r2SCAN gives a (110) film of ScHfZn2 (about 9 Å thick) a work function of 4.08 eV.
r2SCAN gives a (311)-oriented fcc Pd surface (slab thickness = 5.8 Å) a work function of 4.92 eV. Experimentally, Pd (Fm-3m) has a work function of 5 eV (polycrystal, preferred literature value).
HSE06 gives a (010) film of Sc6Au5Ag (about 7 Å thick ({110} on the underlying cubic axes), with Cu for the outermost Au) a work function of 3.34 eV.
HISS+SOC gives a (110)-oriented tetragonal Ru₂RhAl₃ surface in P4/mmm, #123 (slab thickness = 8.4 Å) a work function of 4.77 eV.